Calculated properties

formula & symmetry & system & method & ionization potential (IP) [eV] \\
\hline
LaVO4 & I41/a & (001) surface, 11.9 Å film & mTASK & 6.93 \\